Computed values

When ScGa7 (Fm-3m, cubic) is calculated with r2SCAN meta-GGA, the bulk modulus K is 69 GPa. We ran r2SCAN meta-GGA on Fe3Rh5 (Cmmm) and found that its bulk modulus K is 221 GPa. We ran r2SCAN meta-GGA on Cs3Mn2H9 (P63/mmc) and found that its bulk modulus K is 13 GPa. We ran r²SCAN+rVV10 on ReCl6 (R-3, rhombohedral) and found that its bulk modulus K is 18 GPa. We ran r2SCAN meta-GGA on Ba2WO3F4 (Cc, monoclinic) and found that its bulk modulus K is 65 GPa. We ran r2SCAN meta-GGA on Fe3SnGe (R-3m) and found that its bulk modulus K is 94 GPa. We ran r2SCAN meta-GGA on YAlTiO5 (Pbam, orthorhombic) and found that its bulk modulus K is 189 GPa. We ran r²SCAN+rVV10 on C12H12N4O4Zn (P-1, triclinic) and found that its bulk modulus K is 13 GPa. When face-centered cubic Tm is calculated with r2SCAN meta-GGA, the bulk modulus K is 41 GPa. In experiments on Tm (hexagonal, P63/mmc), the bulk modulus is 44.5 GPa. When Pt4Cu3Si (I4/mmm) is calculated with r2SCAN meta-GGA, the bulk modulus K is 221 GPa. We ran r²SCAN+U on Cu2CoO3 (Pmmn, orthorhombic) and found that its bulk modulus K is 114 GPa. When Y2C2S (C2/c, monoclinic) is calculated with r2SCAN meta-GGA, the bulk modulus K is 96 GPa. When Sr2CuSn3 (Fmmm) is calculated with r2SCAN meta-GGA, the bulk modulus K is 45 GPa. We ran r2SCAN meta-GGA on Hf9W4Ni (P63/mmc) and found that its bulk modulus K is 154 GPa. When CuAu3 (Pm-3m, cubic) is calculated with r2SCAN meta-GGA, the bulk modulus K is 154 GPa. When Ba13Sr3 (Amm2, orthorhombic) is calculated with r2SCAN meta-GGA, the bulk modulus K is 9 GPa.